DFT results

Calculations on Si-H oxidation in SiH2(GeH3)-H (SiGe model cluster) by CH3COOOH(aq) (3 extra explicit H2O, [etchant] = 1 M, one-step oxidation, not the lowest path found) with LC-ωPBE-D3(BJ)/SMD//B3LYP-D4 (remark: this method missed its lab check) yield an activation free energy at 25 °C (largest rise from the reactants or any earlier minimum) of 170.6 kJ mol⁻¹. Calculations on MoCl5 adsorbed on a full inhibitor layer of tris(dimethylamino)(methyl)silane (bound by SiMe(NMe2)3 → SiC5H15N2* + C2H6N*; 1.3 per nm²), less one molecule per cell, on clean Mo(110) (1.54 nm² surface unit cell) with r2SCAN+rVV10 (remark: not checked against measurements) yield an energy of molecular adsorption, with negative values meaning bound of -7.22 eV. With LAK, we obtain for cubic Li-Pd-Ga compound Li2PdGa (F-43m) (remark: not checked against measurements) an areal ballistic conductance for transport normal to the (001) plane of 0.943 ×10¹⁵ S/m², an areal ballistic conductance for transport normal to the (110) plane of 0.897 ×10¹⁵ S/m², an areal ballistic conductance for transport normal to the (111) plane of 0.915 ×10¹⁵ S/m² and a ballistic conductance per area, mean over all planes of 0.917 ×10¹⁵ S/m². Calculations on a Si dangling bond (backed by three Si) near the interface of Si2N2O on Si(001) (1.0 Å into the Si from interface 2, total charge 0, reaction: Si-H + H2O → Si-OH + H2) with RPBE (remark: one path at one site in one model; the bonds that change differ from those named; not checked against measurements) yield an E_a,fwd of 1.06 eV, an energy of the transition state relative to the final state of 1.07 eV and a ΔE_rxn of 0.00 eV. Calculations on the gas-phase dissociation Rh(EtCp)(CO)⁻ → Rh(CO)⁻ + EtCp with ωB97M-V//ωB97X-D3(BJ) (remark: not checked against measurements) yield a dissociation energy (T = 0 K) of 3.41 eV. Calculations on the reaction Cl* + SiMe3(NMe2) → NMe2* + SiMe3Cl (SiMe3(NMe2) = (dimethylamino)trimethylsilane) on α-cristobalite SiO2(101) with 4.9 Cl per nm² (1.63 nm² cell) with rev-vdW-DF2//r2SCAN+rVV10 (remark: r2SCAN+rVV10 missed its lab check on barriers) yield an energy barrier with respect to the adsorbed state of 1.63 eV and a transition-state energy referenced to the reactants at infinite separation of 1.25 eV. With r2SCAN+rVV10, we obtain for Ni_3 supported on single-layer h-BN (lowest-energy structure lying parallel to the surface) a shortest Ni-Ni bond length in the cluster of 2.21 Å, a shortest bond length to surface N of 2.02 Å, a net atomic charge summed over the cluster, Bader method of 0.27 e, a μ_spin(cluster), Hirshfeld of 2.2 μ_B and a cluster/support interaction energy with the isolated cluster kept at its adsorbed geometry (positive for attraction) of 1.27 eV. Calculations on gaseous RuFCl3 (name: trichlorofluororuthenium) with binary-encounter-Bethe (BEB) theory on Hartree-Fock orbitals with an ωB97M-V threshold (remark: not checked against measurements; Hartree-Fock's electronic state may differ from DFT's; a ground state's spin is unsure) yield a total EI cross section (12 eV) of 0.393 Å², a total EI cross section (15 eV) of 1.40 Å², a total EI cross section (20 eV) of 4.30 Å², a total EI cross section (30 eV) of 8.74 Å², a total EI cross section (50 eV) of 12.7 Å² and a total EI cross section (70 eV) of 13.7 Å². Calculations on C on O's site next to N on O's site in HfZrO4 (Pc) (polar orthorhombic phase, Hf and Zr in alternate (001) planes, charge +3, on the O site with 2 Hf at 2.04 to 2.13 Å and 1 Zr at 2.17 Å and the O site with 2 Hf at 2.13 to 2.25 Å and 2 Zr at 2.13 to 2.26 Å, atom: C with 1 N at 1.31 Å, 1 O at 1.38 Å, 2 Hf at 2.32 to 2.57 Å and 1 Zr at 2.50 Å, part of the defect) with HSE06 ΔSCF on r2SCAN geometries (remark: such values missed their lab check) yield a ΔE_B(C 1s) relative to C_O (q = -2) of 7.86 eV. Calculations on B2 LuAu (Pm-3m) (r²SCAN geometry) with r2SCAN + spin-orbit coupling yield a Fermi velocity averaged over the Fermi surface of 8.34 ×10⁵ m/s. Calculations on 4-layer WSe2 with AbA BcB CbC BaB stacking (stacking written from the bottom layer up, anion sites capitalized) with optB86b-vdW (remark: not checked against measurements) yield a VBM relative to the vacuum level above of -5.118 eV and an E_CBM − E_vac (top side) of -4.009 eV. With ωB97X-D3(BJ), we obtain for gaseous RhCl(NH2)⁺ (triplet, cation of: amidochlororhodium) a distance between Rh and Cl of 2.158 Å, a distance between Rh and N of 1.826 Å and a bond angle ∠(Cl–Rh–N) of 102 deg.